DFT results

[PBEsol+D3] LiCd₂InTe₄ [I-42m, tetragonal], tin substituting for indium, 1 in 4 (remark: doubtful): substitution energy = 0.94 eV
[LDA] NaH₃O₂ [Pbca, orthorhombic], 2D sheet, 2 layers: electron affinity = 1.61 eV
[PET-MAD-S 1.6+D3(BJ) (machine-learned potential)] CaSnSeS [I-4m2, tetragonal]: volume = 25.0 Å³/atom
[BEEF-vdW] (110)-oriented TiV₂ surface [I4/mmm, tetragonal], 4.3 Å film (remark: doubtful: it includes the strain energy of another functional's geometry): surface energy = 2.23 J/m2
[MS0] (001)-oriented Ca₂ScO₃ surface [Immm, orthorhombic], 14.8 Å film: computed band gap = 0.00 eV
[PBEsol] (0001)-oriented Pt₃Te₈ surface [R-3, rhombohedral], 3.6 Å film: surface energy = 0.44 J/m2
[PBEsol] Cr2Rh3Pt4 [C2/m] (remark: not the ground state): magnetic moment = 0.29 μB/atom
[PBEsol] (110)-oriented V₃Ru₂ surface [P4/mmm, tetragonal], 6.3 Å film: surface energy = 2.89 J/m2
[PET-OMat-S+D3(BJ) (machine-learned potential)] PtTeSe₄ [P-1, triclinic], 2D sheet, 1 layer: formation energy = -0.04 eV/atom
[r2SCAN+D3(BJ)+SOC] Mg6ZnGa [Amm2], Cd substituting for Ga, 1 in 8: density of states within about 0.4 eV of the Fermi level = 0.343 states/eV per atom
[vdW-DF-C09] RuRhAl₁₂ [Amm2, orthorhombic], neutral nitrogen interstitial defect, 28-atom cell, from the pure elements (remark: doubtful: it includes the strain energy of another functional's geometry): formation energy = -2.03 eV
[r2SCAN] CaIrIn2 [Cmcm], (010) surface, 10.4 Å film: surface energy = 0.78 J/m2